Computed values

Task: estimate the HISS result for Ca3SO5 (Imm2) (remark: doubtful: the cell and its end members may not have kept one structure).
Answer: alloy formation enthalpy from the Immm parent compounds CaO2 and CaS2 -13.03 meV/atom